reaction Mo(N(CH3)2)3* → Mo(N(CH3)2)2* + N(CH3)2* on Mo(111)
functional: r2SCAN+rVV10//rev-vdW-DF2
remark: this method puts whole depositions too far uphill
reaction energy (each species adsorbed separately): -0.63 eV

reaction cyclo[C(CH3)N(CH3)SiN(CH3)]* → SiN(C(CH3)(NCH3))(CH3)* on Ir(111)
functional: r2SCAN+rVV10//rev-vdW-DF2
remark: not checked against measurements
reaction energy (each species adsorbed separately): -0.17 eV

the reaction CCCHCHCC* → CCCHCCC* + H* on Al/Ir-terminated IrAl(110)
functional: r2SCAN+rVV10//rev-vdW-DF2
remark: not checked against measurements
reaction energy (each species adsorbed separately): 1.01 eV

Ta(CH3)4Cl* → Ta(CH3)3Cl* + CH3* on Al-terminated Al3Ta(110)
functional: r2SCAN+rVV10//rev-vdW-DF2
remark: this method puts whole depositions too far uphill
reaction energy (each species adsorbed separately): -0.79 eV

reaction Nb(cyclo[CCHCHCHCH])(Cp)* → Nb(Cp)* + cyclo[CCHCHCHCH]* on Si-terminated NbSi2(10-12)
functional: rev-vdW-DF2
remark: this method puts whole depositions too far uphill; the surface itself rearranges
reaction energy (each species adsorbed separately): -0.79 eV

the reaction HI* → H* + I* on Al/Rh-terminated RhAl(110)
functional: optB88-vdW//rev-vdW-DF2
remark: not checked against measurements
reaction energy (each species adsorbed separately): -1.78 eV

amorphous Al2O3 with 7.2 OH per nm², reaction O-[C3H9Si]* + Mo(NMe2)4 → O-Mo(NMe2)3* + [C3H9Si]NMe2 (Mo(NMe2)4 = tetrakis(dimethylamido)molybdenum) at a full inhibitor layer of (dimethylamino)trimethylsilane (bound by SiMe3(NMe2) + H* → SiC3H9* + C2H7N; 2.7 per nm²), less one molecule per cell,, 1.11 nm² cell
functional: rev-vdW-DF2//r2SCAN+rVV10
remark: not checked against measurements; one patch of a glass that a learned potential made; the separated products may be too high; the slab has a lower form
reaction energy (from the separated reactants to the separated products): 0.24 eV

CH2NH2(a) → CH2NH(a) + H(a) on the Al-terminated (110) face of Al3Ti
functional: r2SCAN+rVV10//rev-vdW-DF2
remark: not checked against measurements
reaction energy (each species adsorbed separately): 0.24 eV

surface reaction AlCl3* + CuCl* ⟶ AlCl4* + Cu* on the Al-terminated (001) slab of θ-phase CuAl2
functional: RPBE//rev-vdW-DF2
remark: this method puts whole depositions too far uphill; the surface itself rearranges
reaction energy (each species adsorbed separately): 0.27 eV

dissociation of adsorbed WO2Br2 into adsorbed WOBr2 and O on W(110)
functional: optB88-vdW//rev-vdW-DF2
remark: this method puts whole depositions too far uphill; a bond is so stretched that an adsorbate may be little more than its pieces
reaction energy (each species adsorbed separately): -0.15 eV

Ti(C2H5)F3* → TiF3* + C2H5* reaction on aluminum-terminated γ-TiAl(110)
functional: RPBE//rev-vdW-DF2
remark: this method puts whole depositions too far uphill; may include the slab's own magnetism
reaction energy (each species adsorbed separately): 0.42 eV

dissociation of SiI2N(C(CH3)(NCH3))(CH3)* into Me-amd* and SiI2* on the Ni-terminated δ-Ni2Si(100) surface (axes b < a < c), Me-amd: N,N'-dimethylacetamidinate
functional: RPBE//rev-vdW-DF2
remark: not checked against measurements; a bond is so stretched that an adsorbate may be little more than its pieces
reaction energy (each species adsorbed separately): -0.41 eV

CH3CHCH3(a) → CH3CCH3(a) + H(a) on the Si-terminated (111) face of NiSi2
functional: rev-vdW-DF2
remark: not checked against measurements
reaction energy (each species adsorbed separately): 1.10 eV

BH2OC(CH3)(CHC(CH3)(O))* → acac* + BH2* on Rh(111), acac: acetylacetonate
functional: optB88-vdW//rev-vdW-DF2
remark: not checked against measurements
reaction energy (each species adsorbed separately): 0.04 eV

reaction Ru(dmpd)2* + O* → Ru(dmpd)* + CH3C(CH2)CHC(CH3)CH2O* on Ru(0001), dmpd: 2,4-dimethylpentadienyl
functional: rev-vdW-DF2
remark: this method puts whole depositions too far uphill
reaction energy (each species adsorbed separately): -2.22 eV

amorphous WO3 with 4.1 OH/nm² (model of the native oxide on W), reaction [C4H12NSi]H* + HfCl4 → [C4H12NSi]HfCl3* + HCl at a full inhibitor layer of bis(dimethylamino)dimethylsilane (bound by SiMe2(NMe2)2 + 2 H* → SiC4H13N* + C2H7N; 2.0 per nm²), 1.46 nm² of surface per supercell
functional: HSE06-D3(BJ)//r2SCAN+rVV10
remark: not checked against measurements; a product has no bond to the surface, and might desorb; one patch of a glass that a learned potential made; other bonds change too; the reference layer relaxed to a lower form
reaction energy (from the separated reactants to the separated products): 0.34 eV

the reaction Al(acac)(CH3)* → Al(CH3)* + acac* on Cu(111), acac: acetylacetonate
functional: r2SCAN+rVV10//rev-vdW-DF2
remark: this method puts whole depositions too far uphill
reaction energy (each species adsorbed separately): 1.78 eV

otherwise H-terminated Si0.75Ge0.25(001)-(2×1), coherently strained to Si (−1.0% strain), reaction Cl* + H* → HCl(g) (recombinative desorption) at the two atoms of one dimer (Si-Cl and Ge-H), slab model with a 2.36 nm² lateral cell
functional: RPBE//r2SCAN+rVV10
remark: not checked against measurements; one random arrangement of the alloy
reaction energy (to the separated products): 1.99 eV

N–Si bond cleavage in adsorbed SiN, leaving N* and Si*, on CoAl(110) with mixed Al/Co termination
functional: rev-vdW-DF2
remark: not checked against measurements
reaction energy (each species adsorbed separately): -0.17 eV

bare NiAl(110), reaction H2 → H* + H*, 0.92 nm² cell
functional: optB88-vdW//r2SCAN+rVV10
remark: not checked against measurements
reaction energy (from the separated reactants to the adsorbed products, with the surface annealed): -0.46 eV

elementary step MoCl4* + SiH3* → MoCl3* + SiH3Cl* on Si-terminated tetragonal MoSi2(112)
functional: rev-vdW-DF2
remark: this method puts whole depositions too far uphill
reaction energy (each species adsorbed separately): -0.93 eV

elementary step CH2NH* → CH2N* + H* on the Si-terminated (011) surface of IrSi (axes b < a < c)
functional: r2SCAN+rVV10//rev-vdW-DF2
remark: not checked against measurements
reaction energy (each species adsorbed separately): 0.43 eV

reaction CH3N* → CH3* + N* on Si-terminated ZrSi2(021) (axes c < a < b)
functional: RPBE//rev-vdW-DF2
remark: not checked against measurements
reaction energy (each species adsorbed separately): -0.55 eV

the reaction HBr* → Br* + H* on Mo/N-terminated β-Mo2N(001)
functional: rev-vdW-DF2
remark: not checked against measurements
reaction energy (each species adsorbed separately): -2.21 eV